Crystal; Case; Method; ⟨d(O–Ga)⟩ over 3 Ga neighbors of the defect O [angstrom]; net integrated spin magnetization [μ_B]
gallium nitride; O interstitial, defect charge -2, point group C3v; r²SCAN; 1.895; 0